DFT results

TiVP in Pmmn / PBEsol / longitudinal speed of sound in a polycrystal 7.500 km/s / transverse speed of sound in a polycrystal 3.899 km/s / elastic Debye temperature 549.1 K
orthorhombic MgCd3Te2S2 in Fmm2 / AM05 / longitudinal speed of sound in a polycrystal 3.697 km/s / transverse speed of sound in a polycrystal 1.760 km/s / elastic Debye temperature 191.1 K
monoclinic Sn2Si3Ge3 in Cm / GFN1-xTB (tight binding) / longitudinal speed of sound in a polycrystal 4.886 km/s / transverse speed of sound in a polycrystal 2.528 km/s / elastic Debye temperature 287.8 K
orthorhombic Ca2Zn2In in Immm / PBEsol / longitudinal speed of sound in a polycrystal 4.212 km/s / transverse speed of sound in a polycrystal 2.412 km/s / elastic Debye temperature 278.5 K
3C-SiC / PBEsol / longitudinal speed of sound in a polycrystal 12.10 km/s / transverse speed of sound in a polycrystal 7.629 km/s / elastic Debye temperature 1147 K; vs experimental value: longitudinal speed of sound 11.2 km/s (cubic), Debye temperature 1200 K (3C, 300 K); SiC (phase not stated): transverse speed of sound 7485 m/s (ceramic)
cubic ZrIr7 in Fm-3m / MACE-MPA-0 (machine-learned potential) / longitudinal speed of sound in a polycrystal 5.411 km/s / transverse speed of sound in a polycrystal 3.046 km/s / elastic Debye temperature 408.2 K
V8MoWAl2 in I4/mmm / PBEsol / longitudinal speed of sound in a polycrystal 6.010 km/s / transverse speed of sound in a polycrystal 2.819 km/s / elastic Debye temperature 395.1 K
monoclinic CdIn2SiAs3P in Cm / PBEsol / longitudinal speed of sound in a polycrystal 4.495 km/s / transverse speed of sound in a polycrystal 2.430 km/s / elastic Debye temperature 275.6 K
triclinic Cs2K2AgAuSb2 in P-1 / PBEsol / longitudinal speed of sound in a polycrystal 2.394 km/s / transverse speed of sound in a polycrystal 1.284 km/s / elastic Debye temperature 129.1 K
monoclinic Ga3NSbAs in Cc / PBEsol / longitudinal speed of sound in a polycrystal 4.803 km/s / transverse speed of sound in a polycrystal 2.702 km/s / elastic Debye temperature 330.8 K
orthorhombic HfVC in Pmn2_1 / PBEsol / longitudinal speed of sound in a polycrystal 5.621 km/s / transverse speed of sound in a polycrystal 3.075 km/s / elastic Debye temperature 432.2 K
orthorhombic PdSbSe in Pmn2_1 / PBEsol / longitudinal speed of sound in a polycrystal 4.216 km/s / transverse speed of sound in a polycrystal 1.931 km/s / elastic Debye temperature 231.8 K
monoclinic MnWPt10 in C2/m / PBEsol (remark: not the ground state) / longitudinal speed of sound in a polycrystal 4.465 km/s / transverse speed of sound in a polycrystal 2.178 km/s / elastic Debye temperature 296.1 K
cubic Ti3Ir in Fm-3m / MACE-MPA-0 (machine-learned potential) / longitudinal speed of sound in a polycrystal 5.210 km/s / transverse speed of sound in a polycrystal 2.229 km/s / elastic Debye temperature 301.1 K; vs experimental value: Ti3Ir (A15, Pm-3n): Debye temperature 238 K
monoclinic Al3GaGeSb2Te in Cm / PBEsol / longitudinal speed of sound in a polycrystal 4.538 km/s / transverse speed of sound in a polycrystal 2.556 km/s / elastic Debye temperature 279.5 K
cubic Ru4Al3Ga in Im-3m / PBEsol / longitudinal speed of sound in a polycrystal 6.550 km/s / transverse speed of sound in a polycrystal 3.598 km/s / elastic Debye temperature 505.1 K